Computed values

When K2TaAsO6 (Fm-3m) is calculated with GGA-PBEsol, the static dielectric constant κ is 27.9. When CdSe (cadmium selenide) (#186) (constrained to the CdS lattice) is calculated with GGA-PBEsol (remark: doubtful), the static dielectric constant κ is 9.6. In experiments on unstrained CdSe (P63mc), the static permittivity is 10 (labelled high frequency). When ordered ZnS₀.₅Se₀.₅ (#115) (under uniaxial strain of +1.2% in the [001] direction) is calculated with GGA-PBE, the static dielectric constant κ is 10.2. We ran PBE+D3(BJ) on ordered W₀.₅Mo₀.₅Se₂ (#187) (biaxially strained by -1% in the (0001) plane) and found that its static dielectric constant κ is 14.0.